compound & space group & case & theory & remark & E_vac − E_VBM [eV] \\
\hline
PdN₂O₆ & #14 & two-dimensional structure, N = 2 layers & HISS & - & 9.17 \\
Hf2ZrSnS8 & Pm & sheet, 2 layers & rev-vdW-DF2 & - & 6.64 \\
ScSbO₄ & #14 & (001) surface plane, d_slab = 10.5 Å & r²SCAN & - & 7.11 \\
SrHOI & P63mc & (11-20) surface, 4.2 Å film & r²SCAN & - & 6.31 \\
BaNb2O6 & C2/m & (110) surface, 10.8 Å film & r²SCAN & - & 6.87 \\
TiGeO₄ & #14 & (001) surface plane, d_slab = 4.9 Å & AM05 & - & 6.74 \\
BeO & #176 & (0001) surface plane, d_slab = 8.3 Å & SCAN & - & 7.78 \\
Al₂Se₃ & - & (110)-oriented slab, ca. 7 Å thick & mBEEF & - & 6.78 \\
AcHO2 & P21/m & (100) surface, 8.7 Å film & HSE06 & - & 5.28 \\
MgZn₂F₆ & #162 & (10-10) surface plane, d_slab = 13.3 Å & vdW-DF3-opt2 & - & 8.11 \\
Li2PbGeSe4 & I-42m & (100) surface, 10.3 Å film & HSE06 & - & 6.38 \\
CdHg3Se2Te2 & R3m & (11-20) surface, 11.2 Å film & HSE06 & - & 5.55 \\
MgZrN₂ & - & (001)-oriented slab, ~11 Å slab cut parallel to the {11-20} planes of the hexagonal parent structure & SCAN+rVV10 & - & 3.80 \\
Sr₂AsI & #166 & (11-20) surface plane, d_slab = 4.6 Å & PBEsol+D3 & - & 3.34 \\
ScOBr & Pmmn & sheet, 2 layers & r2SCAN+D3(BJ) & - & 7.61 \\
Sn₂Ge₃Se₄Te & #8 & (010) surface plane, d_slab = 8.2 Å & HSE06 & - & 4.92 \\
Ge₄Se₃Te & #11 & two-dimensional structure, thickness 1 layer & mBEEF & - & 4.83 \\
Ge₃Se₄ & #12 & (010) surface plane, d_slab = 7.4 Å & HSE06 & doubtful: this k-mesh is coarse for a metal & 5.43 \\
Sr₂MnO₃F & #129 & (100) surface plane, d_slab = 9.5 Å & HSE06 & not the ground state & 3.54 \\
monoclinic LaTaO₄ & - & (001) surface plane, d_slab = 7.6 Å & PBEsol & - & 5.74 \\
Ga₂Al₃As₄Sb & #44 & (010) surface plane, d_slab = 8.2 Å & HISS & - & 5.55 \\
MnBiS2Cl & Pnma & (010) surface, 7.7 Å film & LDA & not the ground state & 5.10 \\
In₂Ga₂BAs₅ & #8 & (010) surface plane, d_slab = 5.9 Å & r²SCAN & - & 5.17 \\
CaPtP & Pmc21 & (110) surface, 7.7 Å film & HSE06 & - & 3.53 \\
Be3ZnO4 & I-42m & (100) surface, 10.0 Å film & r2SCAN+D3(BJ)-ATM & - & 7.01 \\
BaScTe₃ & #12 & (001) surface plane, d_slab = 8.1 Å & WC & - & 4.33 \\
Cs₂NaTiCl₆ & #225 & (110) surface plane, d_slab = 14.6 Å & r²SCAN & - & 4.60 \\
BaSrNCl & #160 & (11-20) surface plane, d_slab = 15.7 Å & HSE06 & - & 2.88 \\
K₂CdGeO₄ & #82 & (100) surface plane, d_slab = 5.9 Å & PBEsol & - & 4.35 \\
K₂HfH₆ & #189 & (10-10) surface plane, d_slab = 16.3 Å & HSE06 & - & 4.49 \\
BeCdSe₂ & #31 & (100) surface plane, d_slab = 5.8 Å & r2SCAN+SOC & - & 6.13 \\
SrO2 & Cmcm & (100) surface, 7.7 Å film & LDA & - & 3.95 \\